| Formula | Symmetry | Case | Functional | Mean electron effective mass [electron masses] | measured |
|---|---|---|---|---|---|
| FeSi-type OsSi | P213 | - | DFT-PBEsol | 1.36 | - |
| c-boron arsenide | - | +2.4% biaxial strain in the (001) plane, other dimensions held | GFN1-xTB (tight binding) | 0.38 | - |
| calcium oxide | - | - | DFT-r2SCAN | 0.57 | CaO (phase not stated): electron mass 0.68 m_e (700 to 800 K, polaron, Hall mobility) |
| tetragonal InGaN2 | I-42d | on the lattice of ScInN2 | DFT-r2SCAN | 0.04 | - |
| CaMg2Sb2 | P-3m1 | -1% biaxial strain in the (0001) plane | WC | 0.30 | - |
| antifluorite lithium selenide | - | - | LDA+SOC | 0.37 | - |
| tetragonal SnSiO4 | I-4 | - | DFT-r2SCAN | 0.59 | - |
| ferroelectric lithium niobate | - | at 16 GPa | DFT-PBE | 1.12 | - |
| Li8Se3S | Pm-3m | - | r2SCAN+rVV10 | 0.37 | - |
| Mg2GeO4 | Fd-3m | +2.25% biaxial strain in the (001) plane | DFT-PBEsol | 0.31 | - |
| tetragonal HgMg2SSe2 | I-4m2 | - | DFT-r2SCAN | 0.17 | - |
| rhombohedral AlInN2 | R3m | - | revPBE+D3(BJ) | 0.15 | - |